First-principles data

With ωB97X-D3(BJ), we obtain for gaseous GaMe3(thf)⁻ (doublet, in loosely held pieces, anion of: trimethyl(tetrahydrofuran)gallium) (remark: the ion is at best metastable) a shortest Ga-C distance of 2.035 Å and a Ga-O distance of 5.550 Å.